Simulation summary

half-Heusler TiCoAs / PET-OMat-S (machine-learned potential) / ΔE_f -0.8 eV/atom
CoRhAl (space group P3m1) / MACE-MPA-0 (machine-learned potential) / ΔE_f -0.3 eV/atom